First-principles data

GaB4As4Sb (Imm2); HISS; CBM effective mass 0.30 mₑ
Fr$_2$CsRbPt$_2$H$_4$ (Amm2); BEEF-vdW; CBM effective mass 0.46 mₑ
KMgRhCl$_6$ (P312); GGA-PBEsol (remark: doubtful); CBM effective mass 4.95 mₑ
MgCd7SSe7 (P3m1); mBEEF; CBM effective mass 0.14 mₑ
Ba$_2$SnF$_6$ (Immm); r²SCAN+rVV10; CBM effective mass 0.93 mₑ
AgSnP (R3m); r²SCAN; CBM effective mass 0.22 mₑ
RbNaBr$_2$ (P4/nmm); LDA; CBM effective mass 0.34 mₑ
Sr$_2$OPo (P4/nmm); WC; CBM effective mass 0.32 mₑ